{"compound": "CoPtNi2Si4", "space_group": "Amm2", "system": "Amm2 order with 50% unlike pairs", "method": "optB86b-vdW", "remark": "doubtful: it includes the strain energy of another functional's geometry", "E_form [eV atom⁻¹]": -0.3}
{"compound": "Co3Ni", "space_group": "I4/mmm", "method": "PBEsol", "electronic density of states near the Fermi level (within about 0.2 eV) [states/eV per atom]": 1.015, "near-E_F spin polarization [%]": -71.51, "highest spin magnetic moment among all atomic sites [Bohr magnetons]": 1.698}
{"compound": "Ca2MoO5", "space_group": "I4mm", "method": "PBEsol", "remark": "doubtful", "average electron effective mass [m₀]": 3.66}
{"compound": "hexagonal NbRuSi", "space_group": "P-62m, #189", "method": "SCAN", "remark": "doubtful: it includes the strain energy of another functional's geometry", "E_form [eV atom⁻¹]": -0.7}
{"compound": "cubic ordered W0.0625Mo0.9375", "space_group": "Pm-3m, #221", "method": "PET-OMAD-S (machine-learned potential)", "VRH shear modulus G [GPa]": 94.27, "Hill Young's modulus E_H [GPa]": 252.4, "elastic modulus C11 [GPa]": 426.9, "elastic modulus C12 [GPa]": 178.2, "elastic modulus C44 [GPa]": 78.23, "Poisson's ratio (Hill)": 0.339}
{"compound": "rhombohedral InBAs2", "space_group": "R3m, #160", "method": "PBEsol", "volume per atom [Å³ per atom]": 20}
{"compound": "scheelite SrWO4", "space_group": "I41/a, #88", "system": "-3% strain applied along the [110] axis", "method": "DD-RSH-CAM", "computed energy gap [eV]": 7.7}
{"compound": "Rh2Co3", "space_group": "Fmmm", "system": "at 5 GPa", "method": "PBEsol", "electronic density of states near the Fermi level (within about 0.2 eV) [states/eV per atom]": 1.616, "near-E_F spin polarization [%]": -48.72, "highest spin magnetic moment among all atomic sites [Bohr magnetons]": 1.765}
{"compound": "tetragonal FeRu6Zn", "space_group": "P4/mmm, #123", "method": "MACE-MPA-0 (machine-learned potential)", "remark": "without LO-TO splitting", "highest phonon wavenumber at q = 0 (without LO–TO splitting) [cm-1]": 206}
{"compound": "MgYRh2Ga2", "space_group": "P-3m1", "method": "HSE06", "lowest optical phonon frequency at Γ (imaginary shown as negative) [cm-1]": 106.2}
{"compound": "monoclinic ordered Sr0.5Ba0.5O2", "space_group": "C2/m, #12", "method": "MACE-MPA-0 (machine-learned potential)", "lowest optical phonon frequency at Γ (imaginary shown as negative) [cm-1]": 86.63}
{"compound": "monoclinic Na2OsRuF12", "space_group": "C2, #5", "method": "HSE06", "magnetic moment [μB per atom]": 0.4}